We ran r2SCAN on monoclinic BiP3O9 (P2_1/c) (temp. 300 K) and found that its phonon frequency below which 50% of the heat is carried is 45 cm-1 and its phonon frequency below which 90% of the heat is carried is 254 cm-1.
We ran r2SCAN on chalcopyrite ZnSiAs2 and found that its root mean square atomic displacement (Zn, ∥ c, 298 K) is 0.103 Å, its rms thermal displacement of Zn atoms normal to the c axis at 298 K is 0.101 Å, its root mean square atomic displacement (Si, ∥ c, 298 K) is 0.081 Å, its rms thermal displacement of Si atoms normal to the c axis at 298 K is 0.083 Å, its root mean square atomic displacement (As, ∥ c, 298 K) is 0.084 Å and its rms thermal displacement of As atoms normal to the c axis at 298 K is 0.083 Å.